First-principles data

r²SCAN+rVV10 predicts that tin diselenide (R-3m, no. 166) (remark: without LO-TO splitting) has a highest phonon wavenumber at q = 0 (without LO–TO splitting) of 252 cm-1.
PET-OMat-S (machine-learned potential) predicts that InAlCa (I4/mmm, no. 139) (remark: without LO-TO splitting) has a highest phonon wavenumber at q = 0 (without LO–TO splitting) of 238 cm-1.
DFT-r2SCAN gives CdAgLaAs2 (P3m1, no. 156) (remark: without LO-TO splitting) a highest phonon wavenumber at q = 0 (without LO–TO splitting) of 180 cm-1.
PET-OMat-S (machine-learned potential) predicts that Ba2ScO3F (P4/nmm) (-2.4% uniaxial strain along [001]) (remark: without LO-TO splitting) has a highest phonon wavenumber at q = 0 (without LO–TO splitting) of 590 cm-1.
DFT (LDA) gives MgRb2H4 (I4/mmm, no. 139) (remark: without LO-TO splitting) a highest phonon wavenumber at q = 0 (without LO–TO splitting) of 1108 cm-1.
DFT-HSE06 gives ZnCaSr (P4/nmm, no. 129) (remark: without LO-TO splitting) a highest phonon wavenumber at q = 0 (without LO–TO splitting) of 208 cm-1.
DFT-HSE06 predicts that NbScP2 (R-3m, no. 166) (remark: without LO-TO splitting) has a highest phonon wavenumber at q = 0 (without LO–TO splitting) of 380 cm-1.
DFT-HSE06 predicts that NiSnO3 (R3c) (remark: not the ground state; without LO-TO splitting) has a highest phonon wavenumber at q = 0 (without LO–TO splitting) of 710 cm-1.